## W2MoC3 in R32, rhombohedral
optB86b-vdW results
calculated band gap: 0.0 eV

## TiW6 in Fmmm
TPSS results
calculated band gap: 0.0 eV

## SnSi in I-4m2, tetragonal, (100) surface plane, 8.0 Å thick film
DFT (PBE) results
calculated band gap: 0.0 eV

## Ga5As4Sb in Imm2, orthorhombic, (100) surface plane, 8.2 Å thick film
HSE06@PBE results
calculated band gap: 1.5 eV

## PbSnSrBaO6 in F-43m, cubic
DFT (PBE) results
calculated band gap: 0.0 eV

## CuNi2Co in Pmm2, orthorhombic, (110) surface plane, 6.0 Å thick film
WC results
calculated band gap: 0.0 eV

## Cd2SeTe in Cm, monoclinic
GLLB-SC results
calculated band gap: 0.8 eV

## beta-CoGa, (110) surface plane, 16.3 Å thick film
DFT (PBEsol) results
calculated band gap: 0.0 eV

## tetragonal BaTiO3 in P4mm
DFT (PBE) results
calculated band gap: 1.8 eV
experiment: band gap 3.3 eV (n-type)

## SiO2 in Pna21, (100) surface, 10.3 Å film
hybrid DFT (HSE06) results
calculated band gap: 3.8 eV
experiment: bulk SiO2 (quartz, P3121): band gap 9.0 eV (approximate)

## MoW3S6Se2 in Cm, monoclinic, nanosheet, 1L
HSE03 results
calculated band gap: 2.1 eV

## orthorhombic InS in Pnnm
hybrid DFT (HSE06) results
calculated band gap: 1.6 eV
experiment: band gap 2.07 eV (β, orthorhombic, indirect)

## Al2NiCo in P4/mmm, tetragonal, (110) surface plane, 8.2 Å thick film
DFT-LDA results
calculated band gap: 0.0 eV

## beta-pentalithium aluminate, (010) surface plane, 6.4 Å thick film
DFT (r2SCAN) results
calculated band gap: 3.6 eV

## InSc3N4 in R-3m, rhombohedral
PBE0 results
calculated band gap: 2.4 eV

## HfSnO3, nanosheet
PBE0@PBE results
calculated band gap: 5.4 eV